Simulation summary

MnAgIn2Te4 [I-42m], +1.5% biaxial strain in the (001) plane | PET-OMat-S (machine-learned potential) | average volume per atom 35.5 Å³ per atom
Hg3Zn2S5 [I-4m2], -0.5% uniaxial strain along [001] | r²SCAN | effective mass of electrons 0.09 mₑ
Sc2Al3SiGe [P-1] | PET-OMat-S (machine-learned potential) | average volume per atom 17.5 Å³ per atom
MnFe₄Co₂Ni [I4/mmm] | r²SCAN | elastic tensor component C13 137.6 GPa | elastic tensor component C33 262.1 GPa | elastic tensor component C44 121.0 GPa | largest on-site spin moment 2.994 μB | mL (most magnetic element) 0.043 μB | Poisson's ratio (Hill) 0.278
COS [R3m], 4.5 GPa | HSE06+D3 | effective mass of electrons 1.21 mₑ
YNiAlGa [Cmc21] | GGA-PBEsol | ΘD (elastic) 396.7 K
Ti₃PtSi₄ [Pm] | rSCAN (remark: doubtful: it includes the strain energy of another functional's geometry) | ΔHf -0.60 eV per atom
InGaSe2 [P4/mmm] | optPBE-vdW | ΔHf -0.42 eV per atom